Simulation summary

Within r2SCAN+rVV10, a nonpolar o-phase (Pbcn) Hf₀.₅Zr₀.₅O₂ (100) film with 8 layers of metal ions and vacuum on both sides (indexed on a 4.9 × 5.7 × 5.2 Å cell, Hf and Zr in alternate planes, bare) (remark: not checked against measurements) is found to have an interlayer spacing between cation layers 1 and 2 (numbered from the surface, averaged over both faces) of 2.452 angstrom, an interlayer spacing between cation layers 2 and 3 (numbered from the surface, averaged over both faces) of 2.484 angstrom, an interlayer spacing between cation layers 3 and 4 (numbered from the surface, averaged over both faces) of 2.473 angstrom and an interlayer spacing between cation layers 4 and 5 (numbered from the surface, averaged over both faces) of 2.477 angstrom. a free-standing (-111) slab of monoclinic (P21/c) ZrO₂ with 5 cation layers (with 4 × (O replaced by 2 F) on each face per 44 Å² cell) was studied in r2SCAN+rVV10 (remark: not checked against measurements), where its interlayer spacing between cation layers 1 and 2 (numbered from the surface, averaged over both faces) equals 3.326 angstrom and its interlayer spacing between cation layers 2 and 3 (numbered from the surface, averaged over both faces) equals 3.162 angstrom. a free-standing rutile (P42/mnm) TiO₂(101) slab with 6 cation layers (2×1 cell, with 1 NH3 taken up on each face per 50 Å² cell) was studied in r2SCAN+rVV10 (remark: not checked against measurements), where its interlayer spacing between cation layers 1 and 2 (numbered from the surface, averaged over both faces) equals 2.362 angstrom, its interlayer spacing between cation layers 2 and 3 (numbered from the surface, averaged over both faces) equals 2.561 angstrom and its interlayer spacing between cation layers 3 and 4 (numbered from the surface, averaged over both faces) equals 2.426 angstrom. Within r2SCAN+rVV10, an unsupported (101) nanosheet comprising 2 cationic layers of t-HfO₂ (P42/nmc) (indexed on a 3.6 × 3.6 × 5.2 Å cell, with 4 × (O replaced by 2 F) on each face per 45 Å² cell) (remark: not checked against measurements; the film left that phase as it relaxed, and what it became depends on the search; the phase may yet survive in DFT) is found to have an interlayer spacing between cation layers 1 and 2 (numbered from the surface, averaged over both faces) of 3.696 angstrom.